Computed values

With r2SCAN, we obtain for a La–vacancy defect pair (La_Zr–V_O) in ordered Hf0.5Zr0.5O2 in Pc (O site, 1 Hf + 2 Zr neighbours at a mean 2.11 Å, net moment 0 μB at charge +1 and 1 μB at charge 0) (remark: such values missed their lab check) a Franck–Condon relaxation energy in charge state +1 after a vertical transition from charge state 0 of 1.04 eV, a Huang–Rhys factor on the q = +1 potential energy surface, starting from the q = 0 structure of 31, an effective phonon energy ħΩ in charge state +1, along the +1/0 configuration coordinate of 27 meV, a Franck–Condon relaxation energy in charge state 0 after a vertical transition from charge state +1 of 1.06 eV, a Huang–Rhys factor on the q = 0 potential energy surface, starting from the q = +1 structure of 30 and an effective phonon energy ħΩ in charge state 0, along the +1/0 configuration coordinate of 29 meV.
With r²SCAN+rVV10, we obtain for the band of the bend of SiH bonded to three Si (4 modes per cell) beside the reacting site before the step B2H6(g) → BH3* + BH3(g) (at two neighbouring top atoms (bare Si and bare Si)) on otherwise H-passivated (111) surface of Si (1.2 nm² surface cell) a mean harmonic wavenumber weighted by IR intensity of 629 cm-1 and a harmonic frequency with H replaced by D of 469 cm-1.
With PBEsol on HSE06 geometries, we obtain for a Ga–Ga defect pair (Ga_Si–Ga_Si) in α-quartz O2Si (charge -1, spin 1/2, about C1 symmetry, nucleus: Si with 4 O at 1.59 to 1.62 Å, 3.4 Å from the atom with the most spin) (remark: the isotropic part lacks core polarization) an isotropic part of the ²⁹Si hyperfine tensor of 1.74 MHz and a b(²⁹Si) (A∥ = a + 2b) of -0.31 MHz.
Calculations on a surface Ru atom (bonded to H, O and 9 Ru, and to O of the adsorbate; 1.1 Å below the adsorbate-free surface's top heavy atom) beside the adsorbed product of the step MeOH → OMe* + H* (MeOH dissociates at a bond to H) on Ru(0001), with a quarter layer of O in hcp hollows (2×2) (coverage 0.99 per nm²) with RPBE ΔSCF on r²SCAN+rVV10 geometries (remark: the product may have lower forms) yield a Ru 3d5/2 BE (vs. EF, one-point calibration to experiment) of 280.25 eV and a Ru 3d5/2 core-level shift with respect to the substrate line of 0.25 eV.
With PBEsol on HSE06 geometries, we obtain for C on O's site next to Zr on Al's site in alpha-Al2O3 in R-3c (charge 0, spin 1/2, about C1 symmetry, nucleus: C with 3 Al at 1.92 to 2.01 Å and 1 Zr at 2.04 Å, part of the defect and with the most spin) a ¹³C Fermi contact term a of 49.2 MHz, a dipolar part of the ¹³C hyperfine interaction, (A∥ − A_iso)/2 of 61.4 MHz and a Voronoi atomic spin population ρ of 0.690 electrons.
Calculations on the gas-phase conversion of In(NH2)F2 to In(NH2)2F via protonolysis by NH3 with release of HF with collision-limit rate theory on PBE0-D3(BJ)//ωB97X-D3(BJ) (remark: the same calculation in ωB97M-V missed its lab check on rates; no saddle was found, and the real rate may be far lower; the pair may be trapped as a complex) yield a decadic logarithm of an upper limit on the reaction rate constant in cm³ per molecule per second at 100 °C in the high-pressure limit of -15.1, a decadic logarithm of an upper limit on the reaction rate constant in cm³ per molecule per second at 200 °C in the high-pressure limit of -13.9, a decadic logarithm of an upper limit on the reaction rate constant in cm³ per molecule per second at 300 °C in the high-pressure limit of -13.0 and a decadic logarithm of an upper limit on the reaction rate constant in cm³ per molecule per second at 400 °C in the high-pressure limit of -12.4.
With r²SCAN with HSE06 band edges, we obtain for Pd incorporated on the Ba sublattice (Pd_Ba) in tetragonal BaO3Ti (using elemental reference phases for the atomic chemical potentials) (remark: the perfect host is probably unstable at 0 K; not checked against measurements) a defect formation energy with EF halfway between the VBM and CBM of 7.30 eV and a stable charge state q at midgap EF of 0.00 e.
With LAK on r²SCAN geometries, we obtain for an O atom (bonded to 4 In at 2.12 to 2.27 Å) in amorphous In-Ga-Zn-O (In:Ga:Zn = 10:1:1) (pristine structure from quench run 5) (remark: such values missed their lab check; a learned potential made the glass; the sign means little, as η is near 1) a ¹⁷O QCC (C_Q) of 2.96 MHz.
Calculations on SnO (tin oxide) in P4/nmm (litharge structure, in tension along [001], other stresses relaxed) with r²SCAN+rVV10 yield a min. phonon freq. (11.2% tensile strain, small-supercell q-points, excl. Γ acoustic modes, imaginary if < 0) of 1.27 THz.
With HSE06, we obtain for an Al–Be defect pair (Al_B–Be_B) in h-BN (at the measured lattice, charge +1, spin 1, about C1 symmetry, nucleus: N with 2 B at 1.44 to 1.45 Å and 1 Be at 1.58 Å, 2.73 Å from the atom with the most spin) a nitrogen-14 hyperfine interaction tensor eigenvalue closest to zero of -3.91 MHz, a ¹⁴N HFC principal value Aii (second largest in magnitude) of -4.01 MHz, a ¹⁴N HFC tensor principal value of greatest magnitude of 28.6 MHz and a core-polarization correction to the ¹⁴N Fermi-contact hyperfine coupling of -10.8 MHz.
Calculations on the gas-phase dissociative electron attachment e⁻ + Nb(O)HEt2 → Nb(O)Et2 + H⁻ with CCSD(T)//ωB97X-D3(BJ) (remark: not checked against measurements; some of this molecule's thresholds have a large triples correction) yield a thermochemical threshold at 0 K of 2.36 eV.
Calculations on isolated Y atom on substrate-free 1T-PtS2 single layer with a cross-layer S vacancy pair on nearest-neighbour top and bottom sites with RPBE on r²SCAN+rVV10 geometries (remark: not checked against measurements; the empty opening is metastable; a trap on the path costs more to leave; leaving the opening costs more) yield a permeation barrier across the sheet, referenced to the landing site of 1.28 eV.
Calculations on the Σ33 (554)[1-10] symmetric tilt grain boundary in fcc Cu with r2SCAN (remark: not checked against measurements; may depend on the cell's size) yield a work of separation from the relaxed surface energies of the pristine crystal of 2.78 J m⁻².
With r²SCAN+rVV10//rev-vdW-DF2, we obtain for the ring-opening step cyclo[CCCHCHCCHCHCH]* -> CHCHCCCHCHCCH* on the Rh(100) surface (remark: not checked against measurements) an energy change of the surface reaction, each species adsorbed on its own of -1.11 eV.
Calculations on Nb on Hf's site next to interstitial N in monoclinic HfO2 in P21/c (charge -1, spin 1/2, about C1 symmetry, nucleus: Nb with 7 O at 2.00 to 2.33 Å and 1 N at 2.10 Å, part of the defect and with the most spin) with HSE06 (remark: transition-metal guests' couplings missed their lab check; this charge is never the stable one; much of the isotropic part may be the PAW potential's error; the PAW potential put a test molecule's isotropic part far off; the orbital term is left out, and may be large) yield a smallest-magnitude principal value of the ⁹³Nb hyperfine tensor of -89.9 MHz, a ⁹³Nb HFC principal value (middle in magnitude) of -256 MHz, a ⁹³Nb HFC principal value (largest in magnitude) of -446 MHz and a core contribution to the ⁹³Nb Fermi contact term of -49.1 MHz.
With r²SCAN+rVV10, we obtain for the reaction Ga(CH3)3(g) → Ga(CH3)2* + CH3* (dissociative adsorption) at the two atoms of one dimer (bare Ge and bare Ge) on otherwise Cl-covered Ge(001) with a (2×1) reconstruction (2.56 nm² supercell) a change in zero-point energy from the separated reactants to the product of 0.11 eV.
With HSE06 on r²SCAN+rVV10 geometries, we obtain for m-phase HfO2 (P21/c) containing aluminum at 6.25% and niobium at 6.25% of all cations (epitaxially strained to the (001) plane of the polar phase at -2% biaxial strain, in its own lowest-energy orientation, single Hf28Al2Nb2O64 SQS) (remark: not checked against measurements) a highest occupied energy level vs. that of the ferroelectric Pca2_1 film, aligned on the anions of -0.05 eV and a conduction-band offset relative to the polar Pca21 film (anion-aligned) of -0.13 eV.
With HSE06, we obtain for Se incorporated on the O sublattice (Se_O) in beta-Ga2O3 (O site, CN = 4 (Ga), d_avg = 2.01 Å, M = 0 μB (q = +4), 1 μB (q = +3), metastable at q = +3) (remark: it has rearranged away from the named sites; one charge is never the lowest (negative U); an unsure charge correction; the host also self-traps holes; such barriers missed their lab check, and real ones can be far lower) a classical thermal barrier for hole capture from the 1D configuration-coordinate model, starting charge state +3 of 0.01 eV.
Calculations on CH2NH* dissociation to CH2N* + H* on the CoSi2(110) surface exposing both Co and Si with harmonic transition-state theory on rev-vdW-DF2 (remark: this method missed its lab check on barriers) yield a log10(kf/s⁻¹) at 200 °C of 0.8, a log10(kf/s⁻¹) at 300 °C of 2.9, a log10(kf/s⁻¹) at 400 °C of 4.4, a 300 °C reverse rate constant per site at unit coverages, log10(k/s⁻¹) of 4.8 and a reactive sticking coefficient at 300 °C (log10) of 0.0.
With LAK on r²SCAN geometries, we obtain for an In atom (bonded to 6 O; 3.31 Å from the defect) at an O vacancy (charge +2; the missing O was bonded to 2 In and 2 Zn; nearest metals In at 2.1 Å, Zn at 2.4 Å, In at 2.5 Å, Zn at 2.7 Å and Zn at 2.9 Å) in amorphous In-Ga-Zn-O (In:Ga:Zn = 5:1:3) (remark: such values missed their lab check, which had only other elements; a learned potential made the glass; includes a lasting rearrangement of the glass) a ¹¹⁵In quadrupolar coupling constant C_Q of -167 MHz.
Calculations on the first intermediate in the aqueous cleavage of the Si-N bond of Si(OPO(OH)2)(OH)2-NHSiH3 (a cluster model of nitride in phosphoric acid) by two HF (3 further explicit waters, etchant at 1 mol/L, its parts already together, associative path; at this point: adduct) with B3LYP-D4/C-PCM yield an internuclear distance of the scissile Si–N bond to the leaving group of 1.716 Å, a new Si–F bond length of 1.710 Å and an angle between the newly formed bond and the leaving-group bond of 93 degrees.
Calculations on the first transition state in the aqueous oxidation of the Si-C bond of Si(OSiH3)2(OH)-CH3 (a cluster model of a low-k organosilicate) by H2SO5 (3 further explicit waters, etchant at 1 mol/L, its parts already together, multistep oxidation; at this point: Si-O forms and H transfer) with B3LYP-D4/C-PCM yield an internuclear distance of the scissile Si–C bond to the leaving group of 1.855 Å, a magnitude of the imaginary vibrational frequency of 313 cm-1, an incipient Si–O bond length of 2.070 Å and a forming bond–leaving group bond angle of 84 degrees.
Calculations on an O atom (bonded to N and Si of the surface) of adsorbed atomic O on amorphous Si2N2O (NH2: 1.7 nm⁻², OH: 3.4 nm⁻², NH: 3.4 nm⁻²) (surface concentration Γ = 0.85 nm⁻²) with r²SCAN ΔSCF on r²SCAN+rVV10 geometries (remark: its lab check passed, but had no case like this; one small patch, and a learned potential made the glass; the surface is metastable, as it has a lower form; a bond of the surface opens) yield an O 1s binding energy (referenced to the vacuum level of the adsorbate-free surface, calibrated to one measured line) of 537.09 eV, an O 1s core-level shift with respect to the substrate line of 0.74 eV, an initial-state term of ΔEB(O 1s) relative to the substrate line of 0.84 eV and a final-state (screening) contribution to the O 1s binding energy shift from the substrate line of -0.10 eV.
With r²SCAN+rVV10//rev-vdW-DF2, we obtain for the Mo((CH3)3CN)2(N(CH3)2)2* → Mo(CH3C(CH2)(CH3)N)((CH3)3CN)(N(CH3)2)2* + H* step on Mo(321) with a preadsorbed NH layer of 9.0 nm⁻² (supercell area of 1.67 nm²) (remark: the same calculation in rev-vdW-DF2 missed its lab check on clean surfaces' barriers; the barrier may be far too high, as the path may not begin at the reactant's lowest pose; the search may have missed a lower arrangement of the layer; any barrier to entering the layer is left out) an energy of the activated complex relative to the reactant in the gas phase of -0.13 eV.
With r²SCAN+rVV10, we obtain for a bilayer of H-MoSeTe (Te-Mo-Se from the bottom) on H-MoSeTe (Se-Mo-Te from the bottom) in AbA AcA stacking (sites labeled bottom to top, uppercase for anions and lowercase for cations) (remark: not checked against measurements) an energy relative to AbA BaB stacking of 82.04 meV per unit cell and an interlayer spacing d (between the facing atomic planes) of 4.243 Å.
Calculations on a single interstitial La atom in a-WO3 (charge q = +3, average of all cells) with r2SCAN (remark: a learned potential made the glass) yield a Q_Bader(La) at the saddle point of the migration path of 2.33 e, a total magnetic moment at the transition state of migration of 0.0 μ_B, a NN distance of La (migration transition state, TS) of 2.21 Å and an E_strain(TS) of the amorphous host, migration of 2.17 eV.
With LAK on r²SCAN geometries, we obtain for an O atom (bonded to 1 In and 3 Zn; 3.92 Å from the defect) at an O vacancy (charge +2; the missing O was bonded to 2 In and 2 Zn; nearest metals Zn at 2.2 Å, Zn at 2.7 Å, In at 2.8 Å, In at 3.0 Å and Zn at 3.1 Å) in amorphous InZnO_x (In/Zn = 1/2) (remark: such values missed their lab check; a learned potential made the glass) a ¹⁷O QCC (C_Q) of -2.50 MHz.
Calculations on an O atom (neighbours Ga at 1.76 Å (which has 4 O), Ga at 1.77 Å (4 O); 3.58 Å from the defect) at an O vacancy (charge +2; the missing O was bonded to 3 Ga and 1 Zn; nearest metals Ga at 2.4 Å, Ga at 2.4 Å, Ga at 2.5 Å, Zn at 2.7 Å and Zn at 3.0 Å) in amorphous GaZnO_x (Ga/Zn = 2/1) (broadening = 1 eV, energy calibrated to expt. ZnO peak) with r²SCAN with half a core hole (remark: such values missed their lab check; a learned potential made the glass; includes a lasting rearrangement of the glass) yield a X-ray absorption onset E_onset at the O K edge (0.25 Mb criterion) of 531.65 eV, a center of gravity of the O K-edge absorption from 528 to 548 eV of 538.94 eV, a position of the 1st of 3 absorption peaks at the O K edge of 534.5 eV, an energy of the 2nd of 3 maxima in the oxygen K-edge X-ray absorption spectrum of 538.6 eV and an O K-edge absorption peak energy (3rd of 3 peaks) of 545.9 eV.
Calculations on a B–Ti defect pair (B_Si–Ti_Hf) in hafnon (HfO4Si) (charge 0, spin 1/2, about Cs symmetry, nucleus: Si with 4 O at 1.61 to 1.63 Å, 3.87 Å from the atom with the most spin) with r²SCAN on HSE06 geometries (remark: a lower, rearranged state exists) yield a Voronoi atomic spin population ρ of 0.000 electrons.
With r2SCAN, we obtain for Cl hopping between interstitial positions in CaF2 (calcium fluoride) in Fm-3m (path: the lowest for long-range travel, charge +1) (remark: not checked against measurements) a minimum eigenvalue of ΔPij = Pij(saddle) − ⟨Pij(ground state)⟩, averaged over orientations, P being the elastic dipole tensor (positive for expansion) of -5.6 eV, a second-largest eigenvalue of the migration dipole tensor P_sad − ⟨Pgs⟩, ground state averaged over its orientations, positive sign for dilation of -1.7 eV and a largest principal value of the saddle-point elastic dipole tensor relative to the orientationally averaged ground-state dipole tensor (positive for lattice expansion) of 1.0 eV.
Calculations on polar orthorhombic (Pca21) Hf0.5Zr0.5O2 with Al on 6.25% of the cation sites and Cl on 3.12% of the anion sites (stress-free, one quasi-random Hf15Zr15Al2O62Cl2 cell) with r2SCAN (remark: not checked against measurements) yield a ⟨ε∞⟩ of 4.77.
With LDA, we obtain for Mg,Mo-codoped polar orthorhombic HfO2 (Pca2₁) with 3.12% Mg and 3.12% Mo on the cation sites (zero stress, one Hf30MgMoO64 SQS supercell, coherent switching path through the t-phase) (remark: not checked against measurements) a ferroelectric switching barrier of 61.7 meV per formula unit, a ΔE between final and initial polarization states, E_final − E_initial, with dopants kept on their original sites of -0.8 meV per formula unit and a c-axis spontaneous polarization, half the polarization change on switching of 56.6 μC/cm².